Computed values

compound; symmetry; system; theory; remark; result
antipolar orthorhombic (Pbca) HfO2 with S on 6.25% of the anion sites; -; stress-free, Hf32O60S4 cell; r2SCAN+rVV10; -; "mean net Bader charge of Hf 2.70 e; mean net Bader charge of O -1.36 e; mean net Bader charge of S -1.16 e"
reconstructed a-Al2O3 surface with OH, further modified with 0.9 HF per nm²; -; recoil ejection of F from the surface, kick along the outward normal to the F atom, which has 1 F-Al bond to the surface and lies 0.72 Å below the highest atom, 1.11 nm² cell at 0 K, one trajectory after a recoil of 8.697 eV; r2SCAN molecular dynamics; a learned potential made the glass; "peak pull-back force F_max(F) 3.65 eV/Å; outward z-displacement of F at max. force 0.63 angstrom; zenith angle of the direction of travel as the ejected F clears the surface 22 degrees; lateral kinetic energy of the F atom as it clears the surface 0.29 eV; lattice kinetic energy as the departing F atom clears the slab 0.35 eV; largest slab-atom displacement at the moment the ejected F comes clear 0.46 angstrom"
molybdenum; Im-3m, No. 229; F-H pair (F off-centre on a vacant Mo site and interstitial H), 108-site supercell, 2.66 Å apart, sharing 2 host neighbours, F beside 5 Mo, H beside 4 Mo; r2SCAN; -; nearest H–Mo separation 1.85 angstrom
an extra Cu atom in organosilicate glass (SiCOH) with two methyl groups to three Si; -; charge 0, mean over cells; r2SCAN; "not checked against measurements; the glass is a bond-switching model; charge or spin leaves the guest in some cells; a lower path may be missing"; activation barrier for moving 10 Å from the ground-state site 1.05 eV
a-SiOₓ (x = 1.75, Si40O70 model); -; reaction Si-Si + HCl → Si-Cl + H-Si of one molecule with one Si-Si bond, at the bond with the lowest transition state found; r2SCAN+rVV10; "barely checked against measurements; the glass is a bond-switching model; probably about 0.2 eV too low, to judge by coupled cluster on molecules"; transition-state energy above the molecule's lowest state beside the bond 1.41 eV
HfF4 (100) with one HfF4 unit added; -; reaction Hf(HCOO)3* + F* → HfF(HCOO)3(g) at the added Hf atom (originally bonded to 6 F), 1.52 nm² cell; ωB97M-V//r2SCAN+rVV10; not checked against measurements; desorption energy of the volatile etch product 3.93 eV
Si(100)-(2×1), with one H on each dimer atom; -; reaction Si-H* + Ga(NMe2)3 → Si-Ga(NMe2)2* + HNMe2 (ligand exchange on a hydrogen-ended surface), 1.18 nm² cell; HSE06-D3(BJ)//r2SCAN+rVV10; its k-points omit Γ, so the gap may be too wide; "computed energy gap of the unreacted thin slab including surface states 2.12 eV; vacuum-aligned highest occupied eigenvalue of the initial slab -5.51 eV; slab LUMO energy relative to vacuum before the reaction step -3.38 eV; computed E_gap (thin slab, incl. surface states, TS) 2.06 eV; computed E_gap (thin slab, incl. surface states, after reaction, any gas product removed) 2.13 eV; highest occupied orbital energy E_HOMO of the reacted slab (vacuum level at zero, any gaseous product desorbed) -5.29 eV"
rutile TiO2; P42/mnm; Ru on Ti's site, net spin 2 μB at charge +2 and 3 μB at charge +1; r2SCAN; "depends on the cell's size; such values missed their lab check"; "ħΩ (charge +2, +2/+1 configuration coordinate) 32 meV; Franck–Condon relaxation energy in charge state +1 after a vertical transition from charge state +2 0.61 eV; Huang–Rhys factor S for relaxation in charge state +1 from the geometry of charge state +2 13; ħΩ (charge +1, +2/+1 configuration coordinate) 36 meV; FWHM at 0 K of the luminescence from electron capture by a centre of charge +2 0.46 eV"
gas-phase oxidative-addition pathway from CoCl2 + SiH2Cl2 to Co(SiH2Cl)Cl3; -; -; ωB97X-D3(BJ); -; "activation entropy at 298 K and 1 bar (from separated reactants, sextet path) -136.0 J/(mol K); zero-point contribution to the activation enthalpy (from separated reactants, sextet path) 0.6 kJ/mol"
clean Pt(111); -; "surface Pt atom (bonded to 9 Pt, and to Cl of the adsorbate; 0.1 Å above the adsorbate-free surface's top heavy atom) beside intact adsorbed SiMe3Cl, coverage 0.94 per nm²"; PBEsol ΔSCF on r2SCAN+rVV10 geometries; "its lab check passed, but had no case like this; at best metastable, as a reacted form is lower"; "Pt 4f7/2 binding energy (referenced to the Fermi level, calibrated to one measured line) 70.85 eV; Pt 4f7/2 CLS relative to the substrate component -0.21 eV"
nickel monosilicide; Pnma, No. 62; randomly placed Pd atoms on Ni sites, 3.1 per 100 lattice sites, or 6% of the Ni sites; PBEsol; -; DOS at EF 0.27 states/(eV atom)
rock salt AlN with Ti on 8.33% of the cation sites and C on 8.33% of the anion sites; -; stress-free, one quasi-random Al44Ti4C4N44 cell; r2SCAN; not checked against measurements; a-axis lattice parameter 4.077 angstrom
reaction Cu(cyclo[CH2CH2CHCHCH2CHCHCH])(hfac)* → Cu(hfac)* + cyclo[CH2CH2CHCHCH2CHCHCH]* on Al/Cu-terminated θ-CuAl2(101); -; hfac: hexafluoroacetylacetonate; harmonic transition-state theory on rev-vdW-DF2; this method missed its lab check on barriers; lg(k_rev/s⁻¹) at 300 °C, site-normalised, unit coverages 6.2
Al(hfac)I adsorbed on Al/Cu-terminated η2-CuAl(001) (axes b < c < a); -; hfac: hexafluoroacetylacetonate; r2SCAN+rVV10//rev-vdW-DF2; the same calculation in rev-vdW-DF2 missed its lab check; E_f relative to solid Al and gas-phase HI, H2O, CH4, HF and H2 molecules 4.64 eV
amorphous mixed oxide of indium, gallium and zinc in the atomic proportions 10:1:1; -; "H atom (neighbours In at 1.74 Å (which has 4 O), In at 1.96 Å (6 O); nearest O at 2.51 and 2.53 Å) at interstitial H (charge -1; as H on metal; nearest metals In at 1.7 Å, In at 2.0 Å, In at 3.1 Å, In at 3.5 Å and Ga at 3.7 Å)"; r2SCAN; "such values missed their lab check, which had only other elements; a learned potential made the glass; usually not the lowest form at this charge"; "²H NMR quadrupolar coupling parameter C_Q 0.085 MHz; electric field gradient asymmetry parameter 0.11"
C segregated to the coincidence interface between Ru(0001) and N-terminated wurtzite AlN(000-1); -; one solute atom per 0.76 nm², matched at 4:3 surface cells, rotated by 30°, AlN strained by 0.5% and 0.5%; RPBE; "the same calculation in r2SCAN missed its lab check; an idealized interface, with no sites tried inside the AlN; includes a transfer of charge that parted faces wouldn't have"; Rice-Wang embrittlement energy per solute atom, signed negative for embrittlers and positive for cohesion enhancers, solute ending up on the AlN fracture surface -2.25 eV